| compound | space group | method | remark | heat of formation [eV atom⁻¹] |
|---|---|---|---|---|
| orthorhombic Na2MgSiO4 | #20 | DFT-LDA | doubtful: it includes the strain energy of another functional's geometry | -2.81 |
| orthorhombic NdCo2Ga4 | #63 | DFT (PBE) | - | -0.35 |